r²SCAN + spin-orbit coupling gives triclinic C7H7Cl5Ru (P-1) a r2SCAN gap with the coupling of 2.35 eV. r²SCAN + spin-orbit coupling gives TlPdIO6 (P312) a r2SCAN gap with the coupling of 1.57 eV.